Calculated properties

Crystal, Symmetry, System, Functional, Result, expt.
Ta₂WTe₂Se₄, P3m1, -, r²SCAN+rVV10, heat of formation -0.64 eV per atom, -
BaCu₂(PO₄)₂, P-1, -, r²SCAN, nearest-neighbour P–O distance 1.50 angstrom; nearest-neighbour Cu–O distance 1.89 angstrom; nearest-neighbour Ba–O distance 2.70 angstrom, -
TiFeRhPt, I-4m2, -, r²SCAN, N(E_F) with SOC 0.67 per eV per atom; cohesive energy per atom with spin-orbit coupling (SOC) 5.57 eV per atom, -
AgCuIn₂Te₂Se₂, C2, -, r²SCAN+rVV10, second-order elastic constant C11 79.7 GPa; second-order elastic constant C12 45.4 GPa; second-order elastic constant C13 30.9 GPa; second-order elastic constant C22 66.8 GPa; second-order elastic constant C23 46.9 GPa; second-order elastic constant C33 84.9 GPa, -
CaMgIn, I4/mmm, -, r²SCAN, nearest-neighbour Mg–In distance 2.99 angstrom; nearest-neighbour Ca–In distance 3.36 angstrom, -
Sr3Al2ZrO9, P-3m1, -, r²SCAN, imaginary dielectric function ε_2 (interband only) at 0.5 eV 20; imaginary dielectric function ε_2 (interband only) at 0.75 eV 4.7; imaginary dielectric function ε_2 (interband only) at 1 eV 1.1; imaginary dielectric function ε_2 (interband only) at 1.25 eV 0.61; imaginary dielectric function ε_2 (interband only) at 1.5 eV 0.61; imaginary dielectric function ε_2 (interband only) at 2 eV 0.45, -
BaMgPt₂Sn, I-4m2, -, r²SCAN, mean atoms-in-molecules (AIM) charge on Ba 1.29 e; mean atoms-in-molecules (AIM) charge on Mg 1.55 e; mean atoms-in-molecules (AIM) charge on Pt -1.58 e; mean atoms-in-molecules (AIM) charge on Sn 0.30 e, -
Ba4PdGa, C2/c, -, r²SCAN, Pd-site V_zz -3.75 ×10²¹ V/m²; (V_xx − V_yy)/V_zz at the Pd site 0.96; magnitude of C_Q(Pd) 59.8 MHz; highest nuclear quadrupole resonance frequency of palladium 15.9 MHz; Ga-site V_zz 5.71 ×10²¹ V/m²; (V_xx − V_yy)/V_zz at the Ga site 0.14, -
NiSc2SnO6, R3, -, HSE06, largest unsigned sphere-projected magnetic moment among nickel sites 1.72 μ_B, -
Mg₂Pd₉Sn, I4mm, -, r²SCAN, imaginary dielectric function ε_2 (interband only) at 3 eV 11; imaginary dielectric function ε_2 (interband only) at 5 eV 5.4, -
Ca2MgPt4Ga3, P-4m2, -, r²SCAN, second-order elastic constant C11 138 GPa; second-order elastic constant C12 90.8 GPa; second-order elastic constant C13 93.5 GPa; second-order elastic constant C33 172 GPa; second-order elastic constant C44 37.4 GPa; second-order elastic constant C66 54.0 GPa, -
B, Pnnm, -, r²SCAN shifted to the HSE06 gap, a-axis refractive index at 589 nm 3.10; refractive index n_b at 589 nm 3.29; index of refraction along c at a wavelength of 589 nm 4.43, B (phase not stated): refractive index = 3.4
Zr₆CrSn₂, P-62m, -, r²SCAN, 5p orbital population per Sn atom (occupied states) 3.1; mean energy of the filled tin 5p states measured from the Fermi level -2.60 eV, -
RhSbSe, Pca2₁, 121Sb Mössbauer parameters, r²SCAN, Sb isomer shift relative to InSb -0.22 mm/s; antimony nuclear quadrupole coupling e²Qq -15.28 mm/s; Sb-site V_zz 34.9 ×10²¹ V/m²; (V_xx − V_yy)/V_zz at the Sb site 0.04, -
Mg₂HfNb₃N₆, C2/m, -, r²SCAN, Mg-site V_zz -0.33 ×10²¹ V/m²; (V_xx − V_yy)/V_zz at the Mg site 0.08; magnitude of C_Q(Mg) 1.57 MHz; highest nuclear quadrupole resonance frequency of magnesium 0.471 MHz; Hf-site V_zz 6.37 ×10²¹ V/m²; (V_xx − V_yy)/V_zz at the Hf site 0.50, -
Ba₇Sc(BO₃)₆, R-3, -, r²SCAN, product of resistivity and electron mean free path along the least favourable axis 143 ×10⁻¹⁶ Ω m²; current spin polarization -100 %, -
Ni₇Sn₂GeAs₂, I4/mmm, -, r²SCAN, 3d orbital population per Ni atom (occupied states) 8.9; mean energy of the filled nickel 3d states measured from the Fermi level -2.15 eV; 5s orbital population per Sn atom (occupied states) 1.6; mean energy of the filled tin 5s states measured from the Fermi level -7.22 eV; 5p orbital population per Sn atom (occupied states) 2.6; mean energy of the filled tin 5p states measured from the Fermi level -3.36 eV, -
CaCu₂GaGe, Imm2, -, r²SCAN, R at λ = 450 nm 54 %; R at λ = 550 nm 49 %; R at λ = 633 nm 47 %; R at λ = 650 nm 47 %, -
HgFe2Br6Cl2, P-3, -, r²SCAN+U+rVV10, energy above the convex hull 86 meV per atom; mass per unit volume 4.01 g/cm³; formation energy per atom including spin-orbit coupling -0.632 eV per atom, -
AgPb(CO₃)₂, C2/c, -, r²SCAN, energy above the convex hull 26 meV per atom; cohesive energy 4.98 eV per atom; mass per unit volume 5.62 g/cm³; formation energy per atom including spin-orbit coupling -1.146 eV per atom, -
La₃Co₂Si₄, C2/m, -, r²SCAN, volume 20.2 Å³ per atom, -
SrAlSb₂, C2/c, -, r²SCAN+rVV10, 3p orbital population per Al atom (occupied states) 2.0; 5s orbital population per Sb atom (occupied states) 1.6; occupied Sb 5s band centre relative to the VBM -8.87 eV; 5p orbital population per Sb atom (occupied states) 4.0; occupied Sb 5p band centre relative to the VBM -2.05 eV, -
Hg₂TaV₂S₆, P-1, -, r²SCAN+rVV10, nearest-neighbour V–S distance 2.34 angstrom; nearest-neighbour Ta–S distance 2.42 angstrom; d_NN(Hg–Hg) 2.87 angstrom, -
roemerite (Fe₃(SO₄)₄·14H₂O), -, -, r²SCAN+U+rVV10, 3d orbital population per Fe atom (occupied states) 5.8; occupied Fe 3d band centre relative to the VBM -6.61 eV; 1s orbital population per H atom (occupied states) 0.4; occupied H 1s band centre relative to the VBM -9.37 eV; 3p orbital population per S atom (occupied states) 1.2; occupied S 3p band centre relative to the VBM -8.34 eV, -